Formula	Symmetry	Method	Result
triclinic C4H6N2O6	No. 2	r2SCAN+rVV10	first-order pressure coefficient of the electronic gap -69.8 meV/GPa; calculated band gap volume deformation potential 1.21 eV; calculated direct band gap deformation potential ∂Eg,dir/∂ln V 1.45 eV; bulk modulus under hydrostatic loading 17.3 GPa
monoclinic CsHf2Br9	No. 13	r2SCAN+rVV10	first-order pressure coefficient of the electronic gap -73.2 meV/GPa; calculated band gap volume deformation potential 0.97 eV; calculated direct band gap deformation potential ∂Eg,dir/∂ln V 0.98 eV; bulk modulus under hydrostatic loading 13.2 GPa
rhombohedral CuRhS2	No. 166	r2SCAN	first-order pressure coefficient of the electronic gap -5.3 meV/GPa; calculated band gap volume deformation potential 0.55 eV; calculated direct band gap deformation potential ∂Eg,dir/∂ln V 0.50 eV; bulk modulus under hydrostatic loading 102 GPa
BaGe2As2	P42mc	r2SCAN+rVV10	first-order pressure coefficient of the electronic gap -6.5 meV/GPa; calculated band gap volume deformation potential 0.34 eV; calculated direct band gap deformation potential ∂Eg,dir/∂ln V 2.32 eV; bulk modulus under hydrostatic loading 51.8 GPa
half-Heusler TaIrGe	-	r2SCAN	first-order pressure coefficient of the electronic gap -2.9 meV/GPa; calculated band gap volume deformation potential 0.64 eV; calculated direct band gap deformation potential ∂Eg,dir/∂ln V 0.15 eV; bulk modulus under hydrostatic loading 216 GPa
C12H9Ag3As2N2O12	P-1	r2SCAN+rVV10	first-order pressure coefficient of the electronic gap -73.3 meV/GPa; calculated band gap volume deformation potential 1.85 eV; calculated direct band gap deformation potential ∂Eg,dir/∂ln V 2.26 eV; bulk modulus under hydrostatic loading 25.3 GPa
monoclinic ordered CdSnAs0.5P1.5	No. 5	r2SCAN+rVV10	first-order pressure coefficient of the electronic gap 72.5 meV/GPa; calculated band gap volume deformation potential -4.71 eV; calculated direct band gap deformation potential ∂Eg,dir/∂ln V -4.71 eV; bulk modulus under hydrostatic loading 64.9 GPa
Ag2As2O7	C2/c	r2SCAN	first-order pressure coefficient of the electronic gap -5.3 meV/GPa; calculated band gap volume deformation potential 0.20 eV; calculated direct band gap deformation potential ∂Eg,dir/∂ln V 0.21 eV; relative change in magnetic moment per unit volumetric strain, (dM/M)/(dV/V) -0.17; bulk modulus under hydrostatic loading 38.4 GPa
tetragonal ordered Mg0.5Cd0.5O	No. 122	r2SCAN	first-order pressure coefficient of the electronic gap 15.6 meV/GPa; calculated band gap volume deformation potential -1.80 eV; calculated direct band gap deformation potential ∂Eg,dir/∂ln V -1.80 eV; bulk modulus under hydrostatic loading 115 GPa
rhombohedral Sr3YCrO6	No. 167	r2SCAN+U	first-order pressure coefficient of the electronic gap -10.2 meV/GPa; calculated band gap volume deformation potential 1.17 eV; calculated direct band gap deformation potential ∂Eg,dir/∂ln V 1.11 eV; relative change in magnetic moment per unit volumetric strain, (dM/M)/(dV/V) 0.11; bulk modulus under hydrostatic loading 115 GPa
orthorhombic MgZnPdO4	No. 74	r2SCAN	first-order pressure coefficient of the electronic gap 6.8 meV/GPa; calculated band gap volume deformation potential -1.09 eV; calculated direct band gap deformation potential ∂Eg,dir/∂ln V -1.09 eV; bulk modulus under hydrostatic loading 159 GPa
orthorhombic GdRuO3	No. 62	r2SCAN	first-order pressure coefficient of the electronic gap -7.1 meV/GPa; calculated band gap volume deformation potential 1.41 eV; calculated direct band gap deformation potential ∂Eg,dir/∂ln V 1.37 eV; relative change in magnetic moment per unit volumetric strain, (dM/M)/(dV/V) 0.09; bulk modulus under hydrostatic loading 197 GPa